Calculated properties

Within DFT (PBEsol), a sheet of BiScS3 is found to have an ionization potential (IP) of 6.60 eV.
Within DFT (r2SCAN), a sheet of GaAsP2 (uniaxially strained by +0.75% along a shortest lattice vector) (remark: doubtful) is found to have an ionization potential (IP) of 5.91 eV.
Within LAK, a sheet of ordered In0.5Ga0.5Se (+2.25% in-plane biaxial strain) (remark: doubtful) is found to have an ionization potential (IP) of 6.11 eV.
Within DFT (LDA), a sheet of ZrSn3S8 (+1.5% uniaxial strain in its plane, at right angles to a shortest lattice vector) is found to have an ionization potential (IP) of 6.76 eV.
A sheet of Hf2N2ClBr was studied in hybrid DFT (HSE06) (remark: doubtful), where its ionization potential (IP) equals 7.32 eV.
A sheet of Bi2S3 was studied in DFT (PBE), where its ionization potential (IP) equals 6.46 eV.
Within DFT (PBE), a sheet of molybdenum(IV) selenide (+1% uniaxial strain along the shortest lattice vector, other dimensions fixed) is found to have an ionization potential (IP) of 5.36 eV.
Within DFT (r2SCAN), a sheet of Cd2AsBr (remark: doubtful) is found to have an ionization potential (IP) of 4.58 eV.
A sheet of ordered HfS0.5Se1.5 (+1.5% in-plane biaxial strain) was studied in HSE06@PBE, where its ionization potential (IP) equals 6.31 eV.
A sheet of molybdenum(IV) telluride was studied in hybrid DFT (HSE06), where its ionization potential (IP) equals 5.23 eV.
A sheet of PbSnO2 (+2% in-plane uniaxial strain perpendicular to the shortest lattice vector) was studied in MS2, where its ionization potential (IP) equals 4.81 eV.
A sheet of Sb2SeTe2 (uniaxially strained by +3% along a shortest lattice vector) was studied in DFT (PBEsol), where its ionization potential (IP) equals 4.96 eV.